{"compound": "otherwise H-passivated Si(001)-2×1 surface", "system": "reaction PH2* + H* → PH* + H2(g) (elimination from an adsorbed fragment; the group's H leaves with the other site's H, and its P atom bonds to that site) at neighbouring atoms of two dimers in one row (Ge-PH2 and Ge-H), 2.36 nm² supercell", "method": "HSE06-D3(BJ)//r²SCAN+rVV10 with a CCSD(T) cluster correction", "remark": "not checked against measurements", "reaction energy ΔEr to the isolated products [eV]": 1.46, "reaction energy with products still adsorbed [eV]": 1.39, "product desorption energy [eV]": 0.06}
{"compound": "Ir(111) clean surface", "system": "reaction Cl* + AlMe2* → AlMe2Cl (ligand's removal by a reducing agent's fragment; following AlMe2Cl → AlMe2* + Cl*; the grafted Al is bonded to three Ir of the surface), 1.02 nm² supercell", "method": "r²SCAN+rVV10", "remark": "not checked against measurements", "ΔE‡ [eV]": 0.22, "activation energy of the reverse reaction starting from the adsorbed products [eV]": 0.29, "overall energy barrier including desorption (largest rise from any state to a later one) [eV]": 2.41}